| Crystal | Symmetry | System | Theory | Remark | Result |
|---|---|---|---|---|---|
| monoclinic ZrO2 | P21/c | Cl on O's site next to N on O's site, charge -1, spin 1/2, on the O site with 4 Zr at a mean 2.21 Å and the O site with 3 Zr at a mean 2.09 Å, about C1 symmetry, nucleus: Zr with 6 O at 2.10 to 2.28 Å and 1 Cl at 2.42 Å, with the most spin | r2SCAN on HSE06 geometries | hardly checked against measurements for such a metal; much of the isotropic part may be the PAW potential's error; the isotropic part is numerically unsure by about 3 MHz; the orbital term is left out, and may be large; the isotropic part lacks core polarization; in a test radical the isotropic part was over 25% off the all-electron value | isotropic hyperfine parameter a for zirconium-91 47.6 MHz |
| amorphous In-Zn mixed oxide with a molar In-to-Zn ratio of 1:3 | - | Zn atom (bonded to 4 O at 1.91 to 2.10 Å), defect-free, quenched sample 7 | r2SCAN with semicore states | such values missed their lab check; a learned potential made the glass | ⁶⁷Zn quadrupole coupling C_Q (eQV_zz/h) -23.5 MHz |
| adsorbed HCl on Mo(321) with preadsorbed Cl at 7.2 atoms/nm² | - | 1.11 nm² cell | RPBE//rev-vdW-DF2 | the same calculation in rev-vdW-DF2 missed its lab check on clean surfaces; an adsorbed state may be short-lived; it binds differently on the clean surface | change in E_ads with respect to the pristine surface (positive = less strongly bound) 0.09 eV |
| monoclinic HfO2 | - | Ta-Sn pair (Ta(Hf)–Sn(Hf)), net spin 0 μB at charge +1 and 1 μB at charge 0, in a metastable form at charge 0 | HISS | one charge is never the lowest (negative U) | offset ΔQ of the potential energy curve minima for charge states +1 and 0 1.74 amu^½ Å; maximum ionic displacement between the +1 and 0 charge states 0.17 Å |
| single oxygen vacancy near the interface between (100)-oriented orthorhombic HfO2 and the amorphous SiO2 beneath it | - | 1.9 Å into the amorphous SiO2 from interface 1, total charge 0, reaction: Si-Si + H2 → Si-H + H-Si | HISS | one path at one site in one model; may include a change elsewhere in the stack; the products have a lower arrangement; not checked against measurements | energy change from the isolated neutral site and gaseous H2 to the final state 0.47 eV |
| bare GaN(10-10) | - | C atom (bonded to H and 2 C; C-C 1.39 Å) of intact adsorbed pyridine, coverage 1.01 per nm² | HSE06 ΔSCF on r2SCAN+rVV10 geometries | not checked against measurements; less sure, as electrons probably drifted into a level that the hole pulls down | core-level C 1s binding-energy shift (relative to C bonded to H and 2 C in gaseous pyridine, 1.39 and 1.39 Å from its heavy neighbours) 0.26 eV |
| non-crystalline Ta2O5 carrying 4.7 OH per nm² of surface | - | Ti atom (in C4H13N2OTi; bonded to O and 2 N, and to 2 O of the surface) of the adsorbed product of the step O-Ti(NMe2)3* + H2O → O-Ti(NMe2)2(OH)* + HNMe2 (earlier: Ti(NMe2)4 binds at O-H and loses NMe2 as HNMe2), coverage 0.79 per nm² | r2SCAN ΔSCF on r2SCAN+rVV10 geometries | not checked against measurements; one small patch, and a learned potential made the glass; the surface is metastable, as it has a lower form; the product may have lower forms; less sure for a transition metal in a compound | core-level Ti 2p3/2 binding-energy shift (relative to Ti bonded to 4 N in gaseous Ti(NMe2)4) 1.01 eV; initial-state part of the Ti 2p3/2 shift (relative to Ti bonded to 4 N in gaseous Ti(NMe2)4) 1.66 eV; final-state (screening) part of the Ti 2p3/2 shift (relative to Ti bonded to 4 N in gaseous Ti(NMe2)4) -0.65 eV |
| N(CH3)2 transfer from adsorbed AlH2(N(CH3)2) to the Al-terminated Ni2Al3(10-11) surface (leaving adsorbed AlH2) | - | - | rev-vdW-DF2 | this method missed its lab check; only an estimate, as no saddle converged | activation barrier relative to the adsorbed reactant 0.72 eV; transition-state level on the energy profile, with the gas-phase reactant as zero -1.93 eV |
| otherwise clean InP(111)A-(2×2) | - | reaction AsH3(g) + CH3* → AsH2* + CH4(g) (exchange with a surface group; the molecule's H atom bonds to the surface group's C atom, and the rest of the molecule stays on the surface) at a surface In atom, a neighbouring P bears H, 1.80 nm² cell | transition-state theory on r2SCAN+rVV10 | not checked against measurements | log10 r (r in s⁻¹ per free site), from the gas phase at 1 Torr and 400 °C -0.9; log10 r (r in s⁻¹ per free site), from the gas phase at 1 Torr and 550 °C -0.3; log10 r (r in s⁻¹ per free site), from the gas phase at 1 Torr and 700 °C 0.1; log10 of the surface reaction rate constant in s⁻¹, starting from the adsorbed state, at 400 °C 5.8; log10 of the surface reaction rate constant in s⁻¹, starting from the adsorbed state, at 550 °C 6.8; log10 of the surface reaction rate constant in s⁻¹, starting from the adsorbed state, at 700 °C 7.5 |
| amorphous In-Ga mixed oxide with a molar In-to-Ga ratio of 2:1 | - | O atom (bonded to 2 In and 1 Ga; 3.05 Å from the defect) at an O vacancy (charge 0; the missing O was bonded to 2 In and 1 Ga; nearest metals In at 1.7 Å, Ga at 1.9 Å, In at 2.4 Å, In at 3.4 Å and In at 3.4 Å) | HSE06 on r2SCAN geometries | such values missed their lab check; a learned potential made the glass; it may ionize in a larger cell | ¹⁷O NMR quadrupolar coupling parameter C_Q 4.06 MHz |
| β-Ga2O3 | C2/m | Sb on Ga's site, on the Ga site with 6 O neighbours at a mean 2.00 Å, net spin 0 μB at charge +2 and 1 μB at charge +1 | DD-r2SCAN | one charge is never the lowest (negative U); the host also self-traps holes; such barriers missed their lab check, and real ones can be far lower | classical h⁺ capture barrier (CCD curve crossing, q_initial = +1) 1.59 eV |
| Ir(111)-(2×2)-O (θ = 1/4, fcc sites) | - | surface Ir atom (bonded to 9 Ir, and to N of the adsorbate; 1.1 Å below the adsorbate-free surface's top heavy atom) beside intact adsorbed SiH3(NMe2), coverage 0.98 per nm² | PBEsol ΔSCF on r2SCAN+rVV10 geometries | its lab check passed, but had no case like this; at best metastable, as a reacted form is lower | Ir 4f7/2 binding energy (referenced to the Fermi level, calibrated to one measured line) 60.41 eV; binding energy offset of the iridium 4f7/2 photoemission peak from the substrate's own peak -0.40 eV |